First-principles data

Crystal, Symmetry, System, Theory, Remark, Result
Ge, "Fd-3m, no. 227", "undissociated screw dislocation with interstitial N at its core,, Burgers vector 1/2⟨110⟩, line along ⟨110⟩, core structure: glide set, reconstructed with a double period, one defect per 16.1 Å of line", DFT (r2SCAN), not checked against measurements, "transition level above the bulk valence band (+1/-1, in the bulk) 0.11 eV"
monoclinic HfO2, "P2_1/c, no. 14", "Si–Lu defect pair (Si(Hf)–Lu(Hf)), charge -1, atom: Lu with 7 O at 2.12 to 2.32 Å, part of the defect", PBEsol ΔSCF on r²SCAN geometries, "such values missed their lab check, which had only other elements", core-level Lu 4d binding-energy shift (relative to Lu on Hf's site at charge -1) 0.38 eV
(101)-oriented SiO2 surface, "P4_12_12, no. 92", "α-cristobalite structure, 16.1 Å slab, relaxed in the 1×1 cell, cut between atomic planes 0.43 Å apart, with O outermost on both sides, for the O atom 1.16 Å below the outermost atom", DFT (r2SCAN), "may depend on the slab's thickness; the slab may have begun to change phase, so it may depend on the thickness; the clean faces are a reconstruction, which may need heat to form", outward displacement from the bulk site 0.47 Å; lateral displacement from the bulk site 1.23 Å; Bader charge -1.62 e; shortest O-Si distance 1.615 Å
GaP, "F-43m, no. 216", "In_Ga substitutional defect in the Ga core of a 60° full dislocation, Burgers vector 1/2⟨110⟩, line along ⟨110⟩, glide plane (111), core structure: glide set, with a 5/7 ring and a single period, one defect per 15.4 Å of line", DFT (r2SCAN), this method missed its lab check in Si, "binding energy to the dislocation (positive if they attract, charge 0) 0.42 eV"